| Formula | Case | Theory | In-S distance [Å] |
|---|---|---|---|
| gaseous InS | name: indium monosulfide | ωB97X-D3(BJ) | 2.263 |